Calculated properties

Within harmonic transition-state theory on RPBE//rev-vdW-DF2, the reaction CH2C(C)C(CH2)CH2* + O* → CH2C(C)C(CH)CH2* + OH* on Ru(10-15) is found to have a log10 of the forward rate constant in s⁻¹ (200 °C, per site at unit coverages) of -6.7, a log10 of the forward rate constant in s⁻¹ (300 °C, per site at unit coverages) of -3.3, a log10 of the forward rate constant in s⁻¹ (400 °C, per site at unit coverages) of -0.9 and a log10 of the backward rate constant in s⁻¹ (300 °C, per site at unit coverages) of -1.2. Within DFT (r2SCAN), an interstitially incorporated N2 molecule in amorphous-phase In2O3 (charge 0, as an N2 molecule, with N bonded to no metal, and N bonded to In at 2.58 Å) (remark: a learned potential made the glass) is found to have a N-N bond length of 1.101 Å, a highest harmonic wavenumber of the defect's atoms, with the host held of 2302 cm-1 and a mean Bader charge of that N of -0.07 e. the reaction Ru(acac)2(CO)2* → Ru(CH3C(O)CC(CH3)O)(acac)(CO)2* + H* on Al-terminated RuAl(100) (acac: acetylacetonate) was studied in optB88-vdW//rev-vdW-DF2 (remark: this method puts whole depositions too far uphill; a bond is so stretched that an adsorbate may be little more than its pieces), where its reaction energy (each species adsorbed separately) equals -0.88 eV. Within LAK on r2SCAN geometries, a Zn atom (bonded to 4 O at 1.93 to 2.00 Å) in non-crystalline In–Ga–Zn oxide with [In]:[Ga]:[Zn] = 2:1:3 (defect-free, quenched sample 2) (remark: such values missed their lab check; a learned potential made the glass) is found to have a quadrupole coupling C_Q of ⁶⁷Zn of 24.2 MHz. SiMe3(OH) adsorbed on Si(100)-(2×1), with one H on each dimer atom (coverage 0.85 per nm², intact) was studied in RPBE-D3//r2SCAN+rVV10 (remark: not checked against measurements), where its adsorption energy (negative if bound) equals -0.35 eV. Within ωB97M-V/SMD//B3LYP-D4, the first Si-N hydrolysis intermediate (silicon nitride cluster model Si(OH)3-NHSiH3, NH3-assisted, aqueous) (3 further explicit waters, etchant at 1 mol/L, associative path; at this point: adduct) is found to have a Si-N Wiberg bond order (bond to the leaving group) of 0.72, an intrinsic atomic orbital charge on the central Si of 1.83 e and an intrinsic atomic orbital charge on the leaving N of -1.17 e. Within RPBE on rescaled rev-vdW-DF2 geometries, substitutional Zn at a site 0.7 Å below the Mo(111) surface (remark: the same calculation in rev-vdW-DF2 missed its lab check on pure metals) is found to have a substitution energy (Zn taken from solid Zn, Mo returned to solid Mo) of -0.05 eV and a segregation energy (from the like site 5.2 Å deep, negative if this site is favored) of -1.01 eV. Within RPBE, Sn on Ta's site in rock-salt TaC [Fm-3m] (remark: not checked against measurements) is found to have an isotropic principal value of the elastic dipole (positive if it expands the crystal) of 9.1 eV.